Computed values

| Formula | Symmetry | System | Method | Remark | Result |
|---|---|---|---|---|---|
| CsKWF₆ | I-4m2, No. 119 | - | WC | - | volume 19.2 Å³/atom |
| InAlPAs | P-4m2 | - | PBE | - | density 4.135 g/cm³; mean distance to the nearest neighbour 2.496 Å; lattice constant a 4.123 Å; lattice constant c 11.70 Å; mean distance from the Al site to its 4 nearest neighbours 2.460 Å |
| CuSnO₂ | P4mm, No. 99 | -0.5% biaxial strain in the (001) plane | rev-vdW-DF2 | - | energy relative to the unstrained cell 0.569 meV/atom; mean in-plane stress, positive in tension -1.054 GPa |
| GeSiCSn | R3m, No. 160 | - | PET-OMAD-S (machine-learned potential) | - | energy of formation 0.34 eV/atom |
| ordered Sn₀.₂Ge₀.₈Se | I4/mmm, No. 139 | - | PBE | - | calculated band gap 0.00 eV |
| TaNb₃W₄Mo₄ | Cm, No. 8 | +1.5% uniaxial strain along [100] | PBE | - | volume 16.7 Å³/atom |
| CoAs6Te2 | P-62m | - | r²SCAN | doubtful | density of states at the Fermi level 0.530 states/eV per atom |
| LiMn₂O₃ | C2/c, No. 15 | +2% biaxial strain in the (100) plane | PBEsol | not the ground state | volume 9.4 Å³/atom |